Lu₄Sb₂BiAs (space group R3̄m), 2 + 2 superlattice | r²SCAN | density: 9.417 g/cm^3 | nearest-neighbor distance averaged over all atoms: 2.973 angstrom | cell length a: 4.230 angstrom | unit-cell parameter c: 83.78 angstrom | average nearest-neighbor distance around Bi (CN = 6): 3.072 angstrom | average nearest-neighbor distance around As (CN = 6): 2.896 angstrom
LaCaTeSe (space group P4/mmm), 1 + 1 superlattice | GGA-PBEsol | enthalpy of formation: -1.74 eV atom⁻¹
PtNiFeV (space group P4/mmm), 1 + 1 superlattice | rSCAN (remark: doubtful: it includes the strain energy of another functional's geometry) | enthalpy of formation: -0.27 eV atom⁻¹
MgSrBa₂S₄ (space group P2/m) | BEEF-vdW (remark: doubtful: it includes the strain energy of another functional's geometry) | enthalpy of formation: -1.96 eV atom⁻¹
silver indium selenide (AgInSe₂) (space group R3m) | GGA-PBEsol | computed bandgap: 0.00 eV; vs measured: AgInSe2 (chalcopyrite, I-42d): band gap 1.24 eV (direct)
Zn₃GaTi₂ (space group R3̄m) | HSE06 | DOS within ~0.4 eV of E_F: 0.319 states/eV per atom | DOS spin polarization near E_F: -26.71 % | max. atomic spin moment m_s: 1.156 μ_B
ScLuCs₂Te₄ (space group R3̄m), 1 + 1 superlattice | r2SCAN+D3(BJ) | conduction-band effective mass: 0.63 mₑ
ordered Cd₀.₇₅Mg₀.₂₅Se (space group R3m) | GW (G0W0 from r2SCAN) | computed bandgap: 1.95 eV
VWIr4 (space group P2/m), 1 + 1 superlattice | HSE06 | enthalpy of formation: -0.35 eV atom⁻¹
FeCoZnSi (space group P4/mmm), 1 + 1 superlattice | GGA-PBEsol | DOS within ~0.4 eV of E_F: 0.977 states/eV per atom
Co₂Ru₃Os₃Sc₄ (space group R3̄m), 2 + 2 superlattice | MACE-MPA-0 (machine-learned potential) | enthalpy of formation: -0.35 eV atom⁻¹
CuPdPtCo₂Si (space group Pmm2), 3 + 3 superlattice | MACE-MPA-0 (machine-learned potential) | enthalpy of formation: 0.02 eV atom⁻¹
Y3AsTe2 (space group P-3m1) | MACE-MPA-0 (machine-learned potential) | mean atomic volume: 27.7 Å³/atom
BaSr2TeSeS (space group P1), 1 + 1 superlattice | vdW-DF-cx (remark: doubtful: it includes the strain energy of another functional's geometry) | enthalpy of formation: -2.18 eV atom⁻¹
CuLiRu₂Sc₄ (space group P4/mmm), 1 + 1 superlattice | PET-OMat-S (machine-learned potential) | mean atomic volume: 17.2 Å³/atom
zinc-blende SiGe (space group F-43m) | MACE-MPA-0 (machine-learned potential) | empirically estimated Vickers hardness: 6.478 GPa | polycrystalline longitudinal sound velocity: 5.862 km s⁻¹ | v_t (polycrystal): 3.337 km s⁻¹ | Debye temperature (elastic): 395.9 K